1. bare wurtzite ZnO(10-10), surface Zn atom (bonded to 3 O, and to F of the adsorbate; 0.2 Å above the adsorbate-free surface's top heavy atom; one of 2 alike) beside reacted ClF3 (split into ClF2 (on O and Zn) and F (on Zn)), coverage 0.75 per nm²: HSE06 ΔSCF on r2SCAN+rVV10 geometries (remark: its lab check passed, but had no case like this; other products may be lower) core-level Zn 2p3/2 binding-energy shift (relative to the substrate's own line) 0.89 eV